Simulation summary

unsupported 8-cation-layer (101) slab cleaved from ferroelectric o-ZrO2 (Pca21), polar axis [001], adsorbates: Cl⁻ (positive face) and H⁺ (negative face), 1 each per 37 Å² | PBEsol on r2SCAN+rVV10 geometries (remark: not checked against measurements; the bare film is only metastable) | E(products) − E(reactants) per pair of charges put on the faces when the bare slab takes up HCl: -3.344 eV
vacuum-separated Hf0.5Zr0.5O2 (101) slab containing 5 cation planes and constructed from the tetragonal structure (space group P42/nmc), orientation referred to a 3.6 Å × 3.6 Å × 5.2 Å cell, cation planes alternately Hf and Zr, peroxide formed by adding 4 O per 45 Å² to each face | r2SCAN on r2SCAN+rVV10 geometries (remark: not checked against measurements; the bare film is only metastable; it may have no barrier to the lower form; only metastable) | adsorption energy per O atom as peroxide, relative to the bare film and O2 (negative if favorable): 0.542 eV
freestanding HfO2 membrane with (010) faces and 6 cation layers, derived from the antipolar orthorhombic Pbca polymorph, top and bottom surfaces each with 2 HF added per 50 Å², Miller indices of the 10.0 × 5.2 × 5.0 Å cell | r2SCAN+rVV10 (remark: not checked against measurements; the bare film is only metastable) | reaction energy per HF taken up by the bare film (negative if exothermic): -2.989 eV